1. SrSnHf2O6 [R3]: DFT (r2SCAN) computed band gap Eg 3.51 eV